First-principles data

Crystal & Space group & Method & Result \\
\hline
TiPdSb & Pnma & r2SCAN meta-GGA & quadrupole coupling size (Pd) 14.8 MHz; highest NQR line (Pd) 3.95 MHz; field gradient Vzz (Sb) 8.05 ×10²¹ V/m²; field gradient's asymmetry (Sb) 0.39; quadrupole coupling size (Sb) 106 MHz; highest NQR line (Sb) 30.8 MHz \\
Hf$_{4}$CoP & P4/mcc & r2SCAN meta-GGA & quadrupole coupling size (Co) 8.94 MHz; highest NQR line (Co) 1.92 MHz; field gradient Vzz (P) 7.48 ×10²¹ V/m²; field gradient's asymmetry (P) 0.00 \\
MgCu5Zn2 & Immm & r2SCAN meta-GGA & quadrupole coupling size (Zn) 13.0 MHz; highest NQR line (Zn) 3.83 MHz \\
KBeScSe$_{3}$ & Cmcm & r2SCAN meta-GGA & quadrupole coupling size (Be) 0.342 MHz; highest NQR line (Be) 0.182 MHz; field gradient Vzz (Sc) 2.11 ×10²¹ V/m²; field gradient's asymmetry (Sc) 0.16; quadrupole coupling size (Sc) 11.2 MHz; highest NQR line (Sc) 2.40 MHz \\
FeNiGaAl & Pmmm & r2SCAN meta-GGA & quadrupole coupling size (Al) 3.69 MHz; highest NQR line (Al) 1.11 MHz \\
EuCuScTe$_{3}$ & Cmcm & r2SCAN+rVV10 & quadrupole coupling size (Cu) 2.92 MHz; highest NQR line (Cu) 1.47 MHz; field gradient Vzz (Sc) -0.67 ×10²¹ V/m²; field gradient's asymmetry (Sc) 0.86; quadrupole coupling size (Sc) 3.56 MHz; highest NQR line (Sc) 0.703 MHz \\
RbGeBr$_{3}$ & Pna2$_{1}$ & r2SCAN+rVV10 & quadrupole coupling size (Ge) 19.3 MHz; highest NQR line (Ge) 3.20 MHz \\
La$_{2}$Pt$_{4}$AlGe$_{3}$ & P$\bar{4}$m2 & r2SCAN meta-GGA & quadrupole coupling size (Al) 5.33 MHz; highest NQR line (Al) 1.60 MHz \\